According to PBEsol, CdMg₄ZnO₆ (Cm, no. 8) has a formation energy referenced to the Cm phases of CdZn₅O₆ and CdMg₅O₆ of -2.258 meV atom⁻¹. At the LDA level, CdMg3Zn2O6 (Cm) (remark: doubtful: it includes the strain energy of another functional's geometry) shows a formation energy referenced to the Cm phases of CdZn₅O₆ and CdMg₅O₆ of -4.677 meV atom⁻¹.